DFT results

Within r2SCAN, sodium neptunium plutonium nitride (Na2NpPuN4) (P2/m) is found to have a bulk modulus of 96 GPa. Within r²SCAN+rVV10, C26H20O4 (P-1) is found to have a bulk modulus of 12 GPa. As2 Bi1 Sb3 Y6 (C2/m) was studied in r²SCAN+rVV10, where its bulk modulus equals 70 GPa. Within r2SCAN, magnesium ruthenium silicide (MgRu2Si2) (I4/mmm) is found to have a bulk modulus of 159 GPa. Within r2SCAN, Ag3Cu2F7 (I4/mmm) is found to have a bulk modulus of 84 GPa. Within r2SCAN, Ba3Sr2Mg2 (R-3m) is found to have a bulk modulus of 13 GPa. Within r²SCAN+U+rVV10, MnBr2 (R-3m) is found to have a bulk modulus of 22 GPa. Measurements on MnBr2 (P-3m1) find a bulk modulus of 18.7 GPa. Within r2SCAN, Nb4Fe2N (Fd-3m) is found to have a bulk modulus of 211 GPa.